Computed values

* Cl9 K3 V2 (P6_3/mmc, No. 194): r²SCAN+U+rVV10 E_f -1.85 eV/atom
* Ce1 Ir1 Sb1 (Pnma, No. 62): r2SCAN density of states at the Fermi level with spin-orbit coupling 1.12 per eV per atom
* AcRuPN (P4/nmm): r2SCAN E_f -1.28 eV/atom
* In2ZrNb2S6 (R32): r²SCAN+rVV10 Zr quadrupolar coupling constant C_Q (absolute value) 7.33 MHz, highest Zr NQR frequency 2.20 MHz, principal component of the electric field gradient at the niobium site -5.09 ×10²¹ V/m², η of the EFG at Nb 0.00, Nb quadrupolar coupling constant C_Q (absolute value) 39.4 MHz, highest Nb NQR frequency 6.56 MHz